Crystal; Symmetry; Case; Method; Remark; Result
orthorhombic Cu₃AgRu₂; Amm2; -; hybrid DFT (HSE06); -; calculated band gap 0.00 eV
hexagonal YHAt₂; P6₃/mmc; -; r2SCAN+D3(BJ); -; lowest optical phonon at the zone centre (negative if imaginary) 12.24 cm⁻¹
Ag2In2SeSTe2; P1; -; DFT (r2SCAN); -; "hole mass (harmonic mean over directions) 0.189 m_e; highest zone-centre vibration of the computed cell 289.7 cm⁻¹; energy of mixing from AgInSTe and AgInSeTe in the Cc structure 0.136 meV/atom"
trigonal ordered Ba₀.₅Sr₀.₅SeO₄; P-3m1; -; DFT (r2SCAN); doubtful; hole mass (harmonic mean over directions) 3.064 m_e
tetragonal Ba₄Ge₃O₁₀; I4/mmm; -0.75% uniaxial strain parallel to [110]; DFT (PBEsol); -; volume 13.0 Å³ per atom
tetragonal In₃PtLa; I4mm; +1% biaxial strain parallel to (001); PET-OMAD-S (machine-learned potential); doubtful: it relaxed to a cell whose proportions differ from the given one's by over 8%; lowest optical phonon at the zone centre (negative if imaginary) 29.39 cm⁻¹
orthorhombic ordered GaP₀.₇₅Sb₀.₂₅; Amm2; -; GFN1-xTB (tight binding); without LO-TO splitting; highest zone-center phonon frequency 310 cm⁻¹
Cs2Li3I5; C2/m; at 6 GPa; DFT (r2SCAN); without LO-TO splitting; highest zone-center phonon frequency 401 cm⁻¹
antiperovskite Li₃SeH; -; -; hybrid DFT (HSE06); -; calculated band gap 4.51 eV
K2TlCl3; Immm; +1% biaxial strain in the (100) plane; DSH; -; calculated smallest direct gap 6.648 eV
trigonal InB₃AsSb₃; P3m1; -; hybrid DFT (HSE06); -; calculated band gap 0.00 eV
cubic Al₂Y₆O; Fm-3m; -; optB88-vdW; -; density of states within about 0.2 eV of the Fermi level 0.850 states/eV per atom
312 MAX phase Ti₃C₂Ge; -; -; HISS+SOC; -; density of states within about 0.4 eV of the Fermi level 0.251 states/eV per atom
trigonal Zn₂Pt₂LaBa; P-3m1; -; PBEsol+U; -; calculated band gap 0.00 eV
trigonal CuNb₂CS₂; P3m1; under 7.5 GPa; DFT (r2SCAN); -; calculated band gap 0.00 eV
cubic MgCa₃; Pm-3m; -; PET-OMat-S (machine-learned potential); -; volume 36.2 Å³ per atom